Computed values

TaNbSe₈I [I422]
functional: DFT (PBE)
remark: doubtful: it includes the strain energy of another functional's geometry
formation energy referenced to the I422 phases of Ta₂Se₈I and Nb₂Se₈I: 0.041 meV per atom

TaNb₃Se₁₆I₂ [I222]
functional: DFT (PBE)
remark: doubtful: it includes the strain energy of another functional's geometry
formation energy referenced to the I422 phases of Ta₂Se₈I and Nb₂Se₈I: -0.893 meV per atom